{"compound": "Si", "system": "substitutional vanadium impurity, charge -1, spin 1, about Td symmetry, nucleus: Si with 3 Si at 2.34 Å and 1 V at 2.45 Å, 2.45 Å from the atom with the most spin, mean of 4 alike", "method": "HSE06 hybrid DFT", "remark": "the isotropic part lacks core polarization", "weakest principal silicon-29 hyperfine coupling [MHz]": 47.8, "²⁹Si A-tensor principal component of second-largest magnitude [MHz]": 47.8, "²⁹Si principal hyperfine coupling constant of largest magnitude [MHz]": 55.8}
{"compound": "3C-SiC", "system": "Mg replacing Si, N_defect = 1e20 cm^-3, charge state -2, free-carrier scattering omitted", "method": "r2SCAN + T-matrix and Boltzmann transport", "remark": "this method missed its lab check on dopants that give free carriers; the defect's scattering is probably a little low; may not be converged in the phonon mesh", "lattice thermal conductivity at 300 K with defect scattering from force-constant changes only [W m-1 K-1]": 325}